## PbFCl-type zirconium oxysulfide
DFT-r2SCAN results
me*: 0.44 m₀

## Mo₄GaSe₄S₄ [Cm, no. 8], uniaxially strained by -0.75% along [001]
DFT-PBEsol results
average volume per atom: 18 A^3/atom